* NdY2Ta3O12 in C2/c, No. 15: r2SCAN B0 157 GPa
* Ca2Ru2O7 in P21, No. 4: r2SCAN B0 138 GPa
* BaLaCu2O6 in Fm-3m, No. 225: r2SCAN B0 169 GPa
* Fe4B6O13 in I-42m, No. 121: r²SCAN+U B0 191 GPa